| Formula | Space group | Method | Shear modulus of elasticity [GPa] | Modulus of elasticity in tension [GPa] |
|---|---|---|---|---|
| monoclinic N6SO2 | No. 15 | r²SCAN+rVV10 | 5 | 13 |